First-principles data

According to PBE, SrCdAlSi2 (space group P3m1) has a second-order elastic constant C33 of 81.14 GPa and a second-order elastic constant C44 of 24.57 GPa. According to PBE, hexagonal TaNb₅N₆ (space group P6̄2m, no. 189) has a second-order elastic constant C33 of 770.8 GPa, a second-order elastic constant C44 of 217.4 GPa, a Poisson's ratio (Voigt–Reuss–Hill average) of 0.220, a polycrystalline P-wave velocity of 8.125 km/s, an isotropic aggregate VS of 4.871 km/s and a θD from elastic constants of 722.7 K. According to PBE, trigonal Ti₃CN₂ (space group P3̄m1, no. 164) has a second-order elastic constant C33 of 503.1 GPa, a second-order elastic constant C44 of 201.2 GPa, a Poisson's ratio (Voigt–Reuss–Hill average) of 0.212, a polycrystalline P-wave velocity of 10.03 km/s, an isotropic aggregate VS of 6.067 km/s and a θD from elastic constants of 933.9 K. At the PBE level, tetragonal Ti₂HfCN₂ (space group I4/mmm, no. 139) shows a second-order elastic constant C33 of 589.3 GPa, a second-order elastic constant C44 of 172.2 GPa, a Poisson's ratio (Voigt–Reuss–Hill average) of 0.210, a polycrystalline P-wave velocity of 7.849 km/s, an isotropic aggregate VS of 4.753 km/s and a θD from elastic constants of 710.5 K. At the PBEsol level, MgAl3Si8 (space group R-3m) shows a second-order elastic constant C33 of 127.0 GPa, a second-order elastic constant C44 of 39.87 GPa, a highest Γ-point phonon frequency of the simulation cell of 420.2 cm-1, an enthalpy of mixing ΔH_mix from the R3̄m end members MgSi₂ and AlSi₂ of 12.10 meV per atom, a Poisson's ratio (Voigt–Reuss–Hill average) of 0.246 and a polycrystalline P-wave velocity of 7.348 km/s. According to PBE, hexagonal Ba₂PtAuAs₂ (space group P6̄m2, no. 187) has a second-order elastic constant C33 of 80.54 GPa and a second-order elastic constant C44 of 23.81 GPa. According to PBEsol+D3(BJ), rhombohedral RbLaF₄ (space group R3̄m, no. 166) has a second-order elastic constant C33 of 70.35 GPa and a second-order elastic constant C44 of 23.17 GPa. According to PBE, tetragonal TaAsO₅ (space group P4/nmm, no. 129) has a second-order elastic constant C33 of 152.5 GPa and a second-order elastic constant C44 of 50.58 GPa. According to PBEsol, rhombohedral LaAgF₄ (space group R3̄m, no. 166) has a second-order elastic constant C33 of 65.73 GPa, a second-order elastic constant C44 of 10.53 GPa, a Poisson's ratio (Voigt–Reuss–Hill average) of 0.363, a polycrystalline P-wave velocity of 3.930 km/s, an isotropic aggregate VS of 1.823 km/s and a θD from elastic constants of 242.4 K. At the PBEsol level, Mg2Zn2Te3Se (space group R3m) shows a second-order elastic constant C33 of 80.95 GPa, a second-order elastic constant C44 of 13.48 GPa, a highest Γ-point phonon frequency of the simulation cell of 312.9 cm-1, a Poisson's ratio (Voigt–Reuss–Hill average) of 0.333, a polycrystalline P-wave velocity of 3.776 km/s and an isotropic aggregate VS of 1.890 km/s. According to rev-vdW-DF2, InBNSb (space group P3m1) has a second-order elastic constant C33 of 202.5 GPa, a second-order elastic constant C44 of 26.05 GPa, a Poisson's ratio (Voigt–Reuss–Hill average) of 0.283, a polycrystalline P-wave velocity of 4.802 km/s, an isotropic aggregate VS of 2.643 km/s and a θD from elastic constants of 335.0 K. According to PBEsol, trigonal Zr₃CN₂ (space group P3̄m1, no. 164) has a second-order elastic constant C33 of 448.3 GPa and a second-order elastic constant C44 of 197.3 GPa. At the PBE level, hexagonal WSiC₂ (space group P6₃mc, no. 186) shows a second-order elastic constant C33 of 454.7 GPa and a second-order elastic constant C44 of 59.55 GPa. At the PBEsol level, hexagonal Hf₃CN₂ (space group P6₃22, no. 182) shows a second-order elastic constant C33 of 595.2 GPa, a second-order elastic constant C44 of 139.5 GPa, a Poisson's ratio (Voigt–Reuss–Hill average) of 0.238, a polycrystalline P-wave velocity of 6.052 km/s, an isotropic aggregate VS of 3.549 km/s and a θD from elastic constants of 516.8 K. According to PBE, trigonal Nb₄CNS₂ (space group P3̄m1, no. 164) has a second-order elastic constant C33 of 315.1 GPa and a second-order elastic constant C44 of 95.85 GPa. According to PBEsol, hexagonal InGa₃C₃ (space group P6̄m2, no. 187) has a second-order elastic constant C33 of 245.1 GPa and a second-order elastic constant C44 of 6.86 GPa. According to LDA, rhombohedral ScZnAlO₄ (space group R3m, no. 160) has a second-order elastic constant C33 of 327.5 GPa, a second-order elastic constant C44 of 64.91 GPa, a Poisson's ratio (Voigt–Reuss–Hill average) of 0.336, a polycrystalline P-wave velocity of 8.115 km/s, an isotropic aggregate VS of 4.032 km/s and a θD from elastic constants of 615.3 K. At the PBE+D3(BJ) level, rhombohedral ordered In₀.₅Ga₀.₅Se₀.₅Te₀.₅ (space group R3m, no. 160) shows a second-order elastic constant C33 of 36.42 GPa and a second-order elastic constant C44 of 12.90 GPa. According to PBE, trigonal HgTiN₂ (space group P3m1, no. 156) has a second-order elastic constant C33 of 238.0 GPa, a second-order elastic constant C44 of 19.67 GPa, a Poisson's ratio (Voigt–Reuss–Hill average) of 0.378, a polycrystalline P-wave velocity of 4.662 km/s, an isotropic aggregate VS of 2.062 km/s and a θD from elastic constants of 282.9 K. At the PBE level, trigonal Ti₅NbN₆ (space group P3̄m1, no. 164) shows a second-order elastic constant C33 of 484.7 GPa, a second-order elastic constant C44 of 206.4 GPa and a Poisson's ratio (Voigt–Reuss–Hill average) of 0.235. At the PBE level, tetragonal Ni₂Cu₃Al₅ (space group P4/mmm, no. 123) shows a second-order elastic constant C33 of 160.7 GPa and a second-order elastic constant C44 of 102.8 GPa. According to PBE, Ga3NPAs (space group P3m1) has a second-order elastic constant C33 of 180.9 GPa and a second-order elastic constant C44 of 42.46 GPa. According to PBE, rhombohedral MoW₂N₃ (space group R32, no. 155) has a second-order elastic constant C33 of 705.6 GPa, a second-order elastic constant C44 of 116.6 GPa and a Poisson's ratio (Voigt–Reuss–Hill average) of 0.300. At the PBEsol level, Cs2BrI (space group P4/mmm) shows a second-order elastic constant C33 of 28.29 GPa, a second-order elastic constant C44 of 7.37 GPa, a Poisson's ratio (Voigt–Reuss–Hill average) of 0.251, a polycrystalline P-wave velocity of 2.337 km/s, an isotropic aggregate VS of 1.347 km/s and a θD from elastic constants of 128.4 K.